Formula, Space group, System, Method, Remark, Result
Mn3SeTe2, Imm2, -, DFT (PBEsol), doubtful, heat of formation 0.0 eV/atom
Al, R-3c, -, SCAN, -, DOS within ~0.2 eV of EF 0.398 states/eV per atom
RhIr3O8, Cmmm, -, DFT-LDA, -, unit-cell parameter a 6.282 angstrom; lattice parameter b 6.303 angstrom; lattice constant c 6.260 angstrom; D_calc 10.82 g/cc; mean nearest-neighbour (NN) spacing 1.941 angstrom; d_min(O–first shell) 1.936 angstrom
PdNi3GeSi, P3m1, -, DFT (PBEsol), -, DOS within ~0.2 eV of EF 0.552 states/eV per atom; direction-averaged Drude plasma frequency 5.260 eV; intraband plasma frequency ωp (E ∥ ab) 5.640 eV; intraband plasma energy for polarisation parallel to the c axis 4.400 eV; (ρλ)_avg over directions 8.909 10⁻¹⁶ Ω m²; in-plane ρλ product 8.009 10⁻¹⁶ Ω m²
CuAu-type NiPt, -, -, CHGNet 0.3.0 (machine-learned potential), -, lowest zone-center optical phonon frequency (negative if imaginary) 115.3 cm^-1
Sr3SiS, P3m1, under 2 GPa pressure, DFT (PBE), -, calculated Eg 0.6 eV
ordered Mg0.2Zn0.8O, R3m, -, DFT (PBEsol), -, directional harmonic mean hole mass ⟨1/mh*⟩⁻¹ 0.539 mₑ
LaBiFe2O6, R32, -, DFT (PBEsol), -, "D_calc 8.293 g/cc; mean nearest-neighbour (NN) spacing 2.027 angstrom; unit-cell parameter a 5.445 angstrom; lattice constant c 13.00 angstrom; ⟨dNN⟩ (Fe site, 6-fold coordination) 1.935 angstrom"
TiNb3Ru4, Cmmm, uniaxial strain ∥ [100]: +1%, SevenNet-l3i5 (machine-learned potential), -, V/N 16 Å³/atom
TiCoAg2Al2, Amm2, with the lattice vectors of TiCoPt2Al2, DFT (PBEsol), -, DOS within ~0.2 eV of EF 0.624 states/eV per atom
W2HfSnSe8, C2/m, with the lattice vectors of W2HfSnS8, DFT (PBEsol), -, calculated Eg 0.0 eV
Hf4ZrW3C8, Cm, -2.4% biaxial strain in the (001) plane, DFT (r2SCAN), -, DOS within ~0.4 eV of EF 0.246 states/eV per atom
Ge4SSe2Te, Pm, uniaxial strain ∥ [100]: +1.5%, r2SCAN+rVV10, -, "strain energy per atom 0.292 meV atom⁻¹; uniaxial stress (+ tensile, − compressive) 0.336 GPa"
GeSn2N4, P21/m, "+2% uniaxial deformation along [001], cell otherwise fixed", MACE-MPA-0 (machine-learned potential), -, "strain energy per atom 3.233 meV atom⁻¹; uniaxial stress (+ tensile, − compressive) 3.289 GPa"
TaW2TiSe8, Pmm2, -, PBE+D3(BJ), -, "D_calc 8.300 g/cc; mean nearest-neighbour (NN) spacing 2.544 angstrom; unit-cell parameter a 3.342 angstrom; lattice parameter b 12.60 angstrom; lattice constant c 5.835 angstrom; ⟨dNN⟩ (Ti site, 6-fold coordination) 2.556 angstrom"
InNbO2S2, Cmmm, -, DFT (PBE), -, V/N 17 Å³/atom